DFT results

| crystal | space group | case | method | remark | result |
|---|---|---|---|---|---|
| MnFe3Co | No. 44 | (110) face, 6.0 Å film | mBEEF | doubtful | work function 4.87 eV |
| Sr2AlO4 | No. 139 | - | SG4 | - | density of states within about 0.2 eV of the Fermi level 1.048 states/eV per atom |
| Ba3AsPO2Se6 | No. 156 | - | HSE | doubtful: the cell and its end members may not have kept one structure | energy of mixing from Ba3P2O2Se6 and Ba3As2O2Se6 in the P-3m1 structure 1.534 meV/atom |
| TiSi2NbC4 | No. 156 | neutral niobium vacancy defect, 32-atom cell | HSE | - | density of states within about 0.4 eV of the Fermi level 0.151 states/eV per atom |